Au3Zn in Pm-3m, #221 | DFT-r2SCAN | net moment 0.00 μB/atom
HfNb2C2 in Immm, #71 | r2SCAN+rVV10 | net moment 0.00 μB/atom
Ba24Sr11CuO36 in Pm, #6 | r2SCAN0 (remark: the magnetic order is undecided) | net moment 0.01 μB/atom
Ru3Rh7 in C2/m | DFT-r2SCAN | net moment 0.00 μB/atom